- ScBiFe2O6 (space group R3), biaxially strained by +4.5% in the (0001) plane: DFT-PBEsol cell length a 5.520 Å
- Ti4AlSiC2 (space group Pm), pressure: 20 GPa: DFT-PBEsol cell length a 4.571 Å, b-axis lattice constant 2.910 Å, c lattice constant 7.152 Å, crystal density 4.759 g/cc, average nearest-neighbor distance 2.104 Å
- Cs2Mn2Ge2O7 (space group P-31m): PBE+U cell length a 5.597 Å, c lattice constant 7.144 Å
- K6Mn2O7 (space group P21/c): PBE+U cell length a 6.617 Å, b-axis lattice constant 9.196 Å, c lattice constant 11.14 Å, angle β between the conventional lattice vectors a and c 122.4 °
- TaMoS2Se2 (space group P-6m2): PBE+D3(BJ) cell length a 3.285 Å, c lattice constant 12.36 Å, crystal density 7.173 g/cc, average nearest-neighbor distance 2.500 Å, d_min(Se–first shell) 2.569 Å, maximum first-shell bond length around selenium 2.569 Å
- AlBP2 (space group P-3m1), pressure: 1 GPa: PBE+D3(BJ) cell length a 3.240 Å, c lattice constant 12.43 Å, crystal density 2.932 g/cc, average nearest-neighbor distance 2.105 Å, d_min(B–first shell) 1.927 Å, maximum first-shell bond length around boron 1.927 Å
- ordered LaGa0.5Al0.5O3 (space group P4/mmm), pressure: 2.5 GPa: DFT-PBEsol cell length a 3.806 Å, c lattice constant 7.613 Å, crystal density 7.084 g/cc, average nearest-neighbor distance 2.042 Å, d_min(La–first shell) 2.678 Å, maximum first-shell bond length around lanthanum 2.706 Å
- Sc3Mn2OsSi3 (space group Amm2): DFT-PBE cell length a 3.775 Å, b-axis lattice constant 11.37 Å, c lattice constant 6.627 Å